Calculations on the first activated complex in the rupture of the Si-O bond of the SiO<sub>2</sub> model cluster Si(OH)<sub>2</sub>F-OSi(OH)<sub>3</sub> by the combined action of H<sub>3</sub>PO<sub>4</sub> and H<sub>3</sub>O⁺ in aqueous medium (3 further explicit waters, etchant at 1 mol/L, its parts already together, associative path; at this point: Si-O forms) with B3LYP-D4/C-PCM yield an interatomic distance r(Si-O) for the bond to the departing group of 1.615 Å, an unsigned wavenumber of the imaginary mode of 164 1/cm, an internuclear distance of the nascent Si–O bond of 2.266 Å and an angle θ between the incipient bond and the bond to the leaving group (LG) of 83 degrees.
With B3LYP-D4/C-PCM, we obtain for the fourth transition state in the aqueous cleavage of the Si-O bond of SiF2-O in the ring SiF2O(SiH2O)2 (a cluster model of strained SiO2) by HF2⁻ (3 further explicit waters, etchant at 1 mol/L, associative path; at this point: Si-O breaks and H transfer) an interatomic distance r(Si-O) for the bond to the departing group of 2.414 Å and an unsigned wavenumber of the imaginary mode of 68 1/cm.
With B3LYP-D4/C-PCM, we obtain for the first intermediate in the aqueous cleavage of the Si-O bond of Si(OH)2-O in the ring Si(OH)2O(SiH2O)4 (a cluster model of SiO2) by water (helped by H3PO4) (3 further explicit waters, etchant at 1 mol/L, associative path; at this point: adduct) an interatomic distance r(Si-O) for the bond to the departing group of 1.649 Å.
Calculations on the second transition state in the aqueous cleavage of the Si-O bond of SiF2-O in the ring SiF2O(SiH2O)2 (a cluster model of strained SiO2) by HF with H3O⁺ (3 further explicit waters, etchant at 1 mol/L, its parts already together, associative path; at this point: H transfer) with B3LYP-D4/C-PCM yield an interatomic distance r(Si-O) for the bond to the departing group of 1.867 Å and an unsigned wavenumber of the imaginary mode of 374 1/cm.
Calculations on the first transition state in the aqueous cleavage of the Si-O bond of Si(CH3)-O at a corner of the cage Si4O6, whose other corners bear H (a cluster model of a low-k organosilicate) by H3PO4 (3 further explicit waters, etchant at 1 mol/L, associative path; at this point: Si-O forms and H transfer) with B3LYP-D4/C-PCM yield an interatomic distance r(Si-O) for the bond to the departing group of 1.782 Å, an unsigned wavenumber of the imaginary mode of 519 1/cm, an internuclear distance of the nascent Si–O bond of 1.943 Å and an angle θ between the incipient bond and the bond to the leaving group (LG) of 178 degrees.
Calculations on the intermediate in the aqueous cleavage of the Si-O bond of Si(CH2Cl)(OH)2-OSiH3 (a cluster model of a low-k film or a silane's monolayer) by HF2⁻ (3 further explicit waters, etchant at 1 mol/L, associative path; at this point: adduct) with B3LYP-D4/C-PCM yield an interatomic distance r(Si-O) for the bond to the departing group of 1.710 Å, an interatomic distance between Si and F in the new bond of 1.820 Å and an entering group–reaction centre–leaving group bond angle of 176 degrees.
With B3LYP-D4/C-PCM, we obtain for the intermediate in the aqueous cleavage of the Si-O bond of Si(OH)3-OAs(OH)2 (a cluster model of arsenic-doped oxide) by F⁻ (3 further explicit waters, etchant at 1 mol/L, associative path; at this point: adduct) an interatomic distance r(Si-O) for the bond to the departing group of 1.746 Å, an interatomic distance between Si and F in the new bond of 1.766 Å and an entering group–reaction centre–leaving group bond angle of 179 degrees.
With B3LYP-D4/C-PCM, we obtain for the first activated complex in the rupture of the Si-O bond of the SiO<sub>2</sub> model cluster Si(OH)F<sub>2</sub>-OSiH<sub>3</sub> by the combined action of H<sub>3</sub>PO<sub>4</sub> and H<sub>3</sub>O⁺ in aqueous medium (3 further explicit waters, etchant at 1 mol/L, its parts already together, associative path; at this point: Si-O forms) an interatomic distance r(Si-O) for the bond to the departing group of 1.611 Å, an unsigned wavenumber of the imaginary mode of 144 1/cm, an internuclear distance of the nascent Si–O bond of 2.223 Å and an angle θ between the incipient bond and the bond to the leaving group (LG) of 83 degrees.